Calculated properties

formula	case	method	remark	result
adlayer of Cp on Ni-terminated δ-Ni2Si(100) (axes b < a < c)	slab area 1.57 × 10⁻¹⁴ cm² per cell	RPBE//rev-vdW-DF2	not checked against measurements	average formation energy per adsorbed species at 0.6 per square nanometre, relative to CH4 and H2 in the gas phase 6.12 eV; average formation energy per adsorbed species at 1.3 per square nanometre, relative to CH4 and H2 in the gas phase 6.12 eV; average formation energy per adsorbed species at 1.9 per square nanometre, relative to CH4 and H2 in the gas phase 6.14 eV; average formation energy per adsorbed species at 2.5 per square nanometre, relative to CH4 and H2 in the gas phase 6.48 eV; average formation energy per adsorbed species at 3.2 per square nanometre, relative to CH4 and H2 in the gas phase 6.75 eV; average formation energy per adsorbed species at 3.8 per square nanometre, relative to CH4 and H2 in the gas phase 7.05 eV
N(CH3)2 overlayer on Mo(321)	slab area 1.11 × 10⁻¹⁴ cm² per cell	optB88-vdW//rev-vdW-DF2	-	adlayer energy of formation normalized per adsorbate, 0.9 adsorbates per nm², reference gases CH4, NH3 and H2 -0.05 eV; adlayer energy of formation normalized per adsorbate, 1.8 adsorbates per nm², reference gases CH4, NH3 and H2 -0.08 eV; adlayer energy of formation normalized per adsorbate, 2.7 adsorbates per nm², reference gases CH4, NH3 and H2 -0.10 eV; adlayer energy of formation normalized per adsorbate, 3.6 adsorbates per nm², reference gases CH4, NH3 and H2 -0.01 eV; adlayer energy of formation normalized per adsorbate, 4.5 adsorbates per nm², reference gases CH4, NH3 and H2 0.24 eV; adlayer energy of formation normalized per adsorbate, 5.4 adsorbates per nm², reference gases CH4, NH3 and H2 0.55 eV
adlayer of tmm on Ru(10-15)	1.35 nm² cell, tmm: trimethylenemethane	rev-vdW-DF2	a forced packing, past saturation	average formation energy per adsorbed species at 4.4 per square nanometre, relative to CH4 and H2 in the gas phase 3.08 eV; average formation energy per adsorbed species at 5.2 per square nanometre, relative to CH4 and H2 in the gas phase 3.74 eV
adsorbed layer of N atoms on Co/Si-terminated CoSi2(110)	slab area 1.21 × 10⁻¹⁴ cm² per cell	optB88-vdW//rev-vdW-DF2	not checked against measurements; the surface itself rearranges; lies above a mixture of thinner and denser layers in rev-vdW-DF2	mean energy of formation per adsorbate from N2(g) at 7.4 per nm² -0.39 eV
overlayer of Br atoms on the mixed Si/Ti termination of C54-type TiSi2(131) (axes chosen so that a < b < c)	slab area 1.11 × 10⁻¹⁴ cm² per cell	optB88-vdW//rev-vdW-DF2	not checked against measurements	mean energy of formation per adsorbate from Br2(g) at 8.1 per nm² -1.85 eV; mean energy of formation per adsorbate from Br2(g) at 9.0 per nm² -1.66 eV
atomic chlorine overlayer on the Mo/Si-terminated tetragonal MoSi2(110) surface	slab area 1.25 × 10⁻¹⁴ cm² per cell	rev-vdW-DF2	not checked against measurements; the surface itself rearranges	mean energy of formation per adsorbate from Cl2(g) at 12.0 per nm² -1.44 eV
adsorbed layer of O atoms on Al/Ir-terminated IrAl(110)	slab area 1.02 × 10⁻¹⁴ cm² per cell	r²SCAN+rVV10//rev-vdW-DF2	not checked against measurements	mean energy of formation per adsorbate from O2(g) at 1.0 per nm² -2.85 eV; mean energy of formation per adsorbate from O2(g) at 3.9 per nm² -3.12 eV; mean energy of formation per adsorbate from O2(g) at 5.9 per nm² -3.11 eV; mean energy of formation per adsorbate from O2(g) at 7.8 per nm² -3.11 eV
CH3CH(CH2)CH3 overlayer on θ-CuAl2(001) with Al termination	slab area 1.46 × 10⁻¹⁴ cm² per cell	RPBE//rev-vdW-DF2	not checked against measurements; the surface itself rearranges; at best metastable in rev-vdW-DF2; may be far too high, as forms that rebuild the surface were set aside	average formation energy per adsorbed species at 6.2 per square nanometre, relative to CH4 and H2 in the gas phase 4.57 eV
N(CH3)2-covered Al/Co-terminated CoAl(110)	slab area 0.91 × 10⁻¹⁴ cm² per cell	rev-vdW-DF2	not checked against measurements; the surface itself rearranges; at best metastable in rev-vdW-DF2; a forced packing, past saturation; lies above a mixture of thinner and denser layers in rev-vdW-DF2	adlayer energy of formation normalized per adsorbate, 7.7 adsorbates per nm², reference gases CH4, NH3 and H2 3.16 eV
Al(CH3)-covered Al/Ni-terminated NiAl(110)	slab area 0.94 × 10⁻¹⁴ cm² per cell	RPBE//rev-vdW-DF2	not checked against measurements	E_form per adsorbate (mean, 7.5 nm⁻², reference states Al(s), CH4(g), H2(g)) 0.15 eV; E_form per adsorbate (mean, 8.5 nm⁻², reference states Al(s), CH4(g), H2(g)) 0.27 eV; E_form per adsorbate (mean, 9.6 nm⁻², reference states Al(s), CH4(g), H2(g)) 0.56 eV
B/Ni(111) adlayer system with atomic B	slab area 0.85 × 10⁻¹⁴ cm² per cell	optB88-vdW//rev-vdW-DF2	not checked against measurements; the surface itself rearranges; lies above a mixture of thinner and denser layers in rev-vdW-DF2	average formation energy per adsorbed species at 4.7 per square nanometre, relative to BH3 and H2 in the gas phase -1.16 eV
layer of adsorbed CHC on Ni/Si-terminated NiSi(010) (lattice parameters b < a < c)	slab area 1.16 × 10⁻¹⁴ cm² per cell	RPBE//rev-vdW-DF2	not checked against measurements; the surface itself rearranges	average formation energy per adsorbed species at 1.7 per square nanometre, relative to CH4 and H2 in the gas phase 3.25 eV; average formation energy per adsorbed species at 3.5 per square nanometre, relative to CH4 and H2 in the gas phase 3.26 eV; average formation energy per adsorbed species at 4.3 per square nanometre, relative to CH4 and H2 in the gas phase 3.45 eV; average formation energy per adsorbed species at 6.1 per square nanometre, relative to CH4 and H2 in the gas phase 3.69 eV; average formation energy per adsorbed species at 6.9 per square nanometre, relative to CH4 and H2 in the gas phase 3.76 eV; average formation energy per adsorbed species at 8.7 per square nanometre, relative to CH4 and H2 in the gas phase 4.03 eV
an adlayer of NH on Rh(211)	1.07 nm² cell	optB88-vdW//rev-vdW-DF2	-	average formation energy per adsorbed species at 0.9 per square nanometre, relative to NH3 and H2 in the gas phase -0.23 eV; average formation energy per adsorbed species at 3.7 per square nanometre, relative to NH3 and H2 in the gas phase -0.17 eV; average formation energy per adsorbed species at 5.6 per square nanometre, relative to NH3 and H2 in the gas phase -0.09 eV; average formation energy per adsorbed species at 7.5 per square nanometre, relative to NH3 and H2 in the gas phase 0.06 eV; average formation energy per adsorbed species at 9.4 per square nanometre, relative to NH3 and H2 in the gas phase 0.19 eV; average formation energy per adsorbed species at 11.2 per square nanometre, relative to NH3 and H2 in the gas phase 0.33 eV
atomic Br adlayer on Al-terminated Al3Ti(110)	slab area 1.4 × 10⁻¹⁴ cm² per cell	rev-vdW-DF2	not checked against measurements; the surface itself rearranges; may be far too high, as forms that rebuild the surface were set aside	mean energy of formation per adsorbate from Br2(g) at 8.6 per nm² -1.79 eV; mean energy of formation per adsorbate from Br2(g) at 10.0 per nm² -1.64 eV